| formula | system | theory | remark | result |
|---|---|---|---|---|
| Ti at the coincidence interface of Ru(0001) with Ta-terminated WC-type TaN(0001) | one solute atom per 1.01 nm², matched at 16:13 surface cells, rotated by 13.9°, TaN strained by 2.2% and 2.2% | DFT (r2SCAN) | not checked against measurements; an idealized interface, with no sites tried inside the TaN | min E_seg vs. substitutional solute in bulk Ru (E_seg < 0: segregation favored) -0.21 eV |
| gaseous YCl2 | name: yttrium dichloride | ωB97M-V//ωB97X-D3(BJ) | not checked against measurements | IE_v 6.65 eV; adiabatic ionization energy 6.56 eV; EA_v 1.42 eV; adiabatic electron affinity Eea 1.59 eV; vertical detachment energy of the anion 1.71 eV |